Computed values

IrNi$_{3}$Si$_{4}$ in No. 9
functional: WC
DOS within ~0.4 eV of E$_{F}$: 0.278 states/eV per atom

Sn$_{3}$C$_{2}$Ge in No. 186, (0001) in-plane biaxial strain of -2.25%
functional: PBEsol
DOS within ~0.4 eV of E$_{F}$: 0.328 states/eV per atom
E(ε) − E(0): 9.077 meV atom⁻¹
average of the two in-plane principal stresses (tension taken as positive): -1.434 GPa

W$_{3}$NbSe$_{5}$Te$_{3}$ in No. 156
functional: LAK
remark: doubtful
DOS within ~0.4 eV of E$_{F}$: 0.265 states/eV per atom

IrPtCo$_{2}$Cu$_{2}$ in No. 156
functional: LDA
DOS within ~0.4 eV of E$_{F}$: 1.048 states/eV per atom
DOS spin polarization near E$_{F}$: -41.90 %
largest local spin magnetic moment μ$_{spin}$: 1.678 Bohr magnetons

Ta4WMo3N8 in C2/m, +2.25% biaxial strain in the (010) plane, other dimensions held
functional: LDA
DOS within ~0.4 eV of E$_{F}$: 0.428 states/eV per atom

Nb$_{4}$S$_{3}$Se$_{5}$ in No. 156, (0001) in-plane biaxial strain of -1.5%
functional: PBE+D3(BJ)
remark: doubtful: the average over energy may be far from the value at the Fermi level itself, and can even change the other way
DOS within ~0.4 eV of E$_{F}$: 0.689 states/eV per atom

Tl$_{5}$Bi$_{3}$ in No. 140, +1.5% strain applied along the [100] axis
functional: PBEsol
DOS within ~0.4 eV of E$_{F}$: 0.506 states/eV per atom

Ag$_{2}$Nb$_{3}$S$_{6}$Te in No. 38
functional: rSCAN
DOS within ~0.4 eV of E$_{F}$: 0.360 states/eV per atom

WTi$_{3}$Se$_{5}$Te$_{3}$ in No. 156, under 2 GPa
functional: optB88-vdW
DOS within ~0.4 eV of E$_{F}$: 0.571 states/eV per atom

Ni$_{7}$AuIn$_{4}$ in No. 187, under 16 GPa
functional: PBEsol
DOS within ~0.4 eV of E$_{F}$: 0.596 states/eV per atom

Sc$_{5}$Sn$_{3}$ in No. 193, keeping the Ti$_{5}$Sn$_{3}$ lattice
functional: PBEsol
DOS within ~0.4 eV of E$_{F}$: 0.753 states/eV per atom

Ga3Al3N5P in P3m1
functional: PBEsol
DOS within ~0.4 eV of E$_{F}$: 0.067 states/eV per atom

Mg$_{2}$Cu in No. 70
functional: LAK
DOS within ~0.4 eV of E$_{F}$: 0.303 states/eV per atom

Nb$_{2}$SSe$_{3}$ in No. 187
functional: RPBE
remark: doubtful
DOS within ~0.4 eV of E$_{F}$: 0.712 states/eV per atom

TaGeC$_{2}$ in No. 186
functional: revPBE
DOS within ~0.4 eV of E$_{F}$: 0.294 states/eV per atom

ZrHf7Si8 in Pmmm, at 8 GPa
functional: LDA
DOS within ~0.4 eV of E$_{F}$: 0.470 states/eV per atom

SnGe7Pb4 in P3m1
functional: PBEsol
DOS within ~0.4 eV of E$_{F}$: 0.248 states/eV per atom

LaEuP$_{2}$O$_{8}$ in No. 119, +2% equibiaxial strain in (110), other strain components zero
functional: PBEsol
DOS within ~0.4 eV of E$_{F}$: 0.750 states/eV per atom
DOS spin polarization near E$_{F}$: 88.72 %
largest local spin magnetic moment μ$_{spin}$: 6.059 Bohr magnetons
E(ε) − E(0): 8.435 meV atom⁻¹
average of the two in-plane principal stresses (tension taken as positive): 5.427 GPa

WTi$_{3}$O$_{8}$ in No. 10, [010], [001] shear strain component = +2.25%
functional: vdW-DF-cx
remark: doubtful
DOS within ~0.4 eV of E$_{F}$: 0.398 states/eV per atom

Ga2SbI in P3m1
functional: r²SCAN
remark: doubtful
DOS within ~0.4 eV of E$_{F}$: 0.264 states/eV per atom

orthorhombic YBa$_{2}$Cu$_{3}$O$_{7}$
functional: PBEsol
remark: doubtful
DOS within ~0.4 eV of E$_{F}$: 0.384 states/eV per atom

TiMoSe$_{2}$Te$_{2}$ in No. 6
functional: PBE
DOS within ~0.4 eV of E$_{F}$: 0.640 states/eV per atom

Ti$_{4}$TaNb$_{2}$Al$_{9}$ in No. 47, (010) in-plane biaxial strain of +3%
functional: PBEsol
DOS within ~0.4 eV of E$_{F}$: 0.629 states/eV per atom

WMo$_{2}$NbSe$_{8}$ in No. 187
functional: PBE+D3(BJ)
DOS within ~0.4 eV of E$_{F}$: 0.218 states/eV per atom